Simulation summary

trigonal Nb₃Co₈Pt (space group P3m1, no. 156) / PET-OMat-S (machine-learned potential) / incompressibility: 184 GPa
trigonal Mn₆C (space group P-31m, no. 162) / HSEsol / incompressibility: 362 GPa
AgGaSe2 (space group P-4m2) / r²SCAN / incompressibility: 59 GPa; vs measured: AgGaSe2 (chalcopyrite, I-42d): bulk modulus 59.8 GPa
tetragonal La₂Y₄Li₅Au (space group I4/mmm, no. 139) / SevenNet-l3i5 (machine-learned potential) / incompressibility: 34 GPa
SrAu3Al2 (space group P6/mmm) / SevenNet-0 (machine-learned potential) / incompressibility: 87 GPa
tetragonal GdGa₂Sb (space group P4/mmm, no. 123) / SevenNet-l3i5 (machine-learned potential) / incompressibility: 58 GPa
MgTlO6I (space group P312) / GGA-PBEsol / incompressibility: 122 GPa
GaAlPSb (space group P-4m2) / r²SCAN / incompressibility: 69 GPa
tetragonal FeNi₄Zn₂Sn (space group P4/mmm, no. 123) / MACE-MPA-0 (machine-learned potential) (remark: not the ground state; doubtful: it relaxed to a cell whose proportions differ from the given one's by over 8%) / incompressibility: 145 GPa
monoclinic germanium(II) sulfide (space group P2₁/m, no. 11) / r2SCAN+rVV10 (remark: doubtful: two programs disagree under rev-vdW-DF2) / incompressibility: 28 GPa; vs measured: GeS (alpha-SnS type, Pnma): bulk modulus 40.7 GPa
Sc2TaC2 (space group C2/c) / GGA-PBEsol / incompressibility: 150 GPa
orthorhombic ordered In₀.₇₅Al₀.₂₅As₀.₅Sb₀.₅ (space group Pmm2, no. 25) / GGA-PBEsol / incompressibility: 51 GPa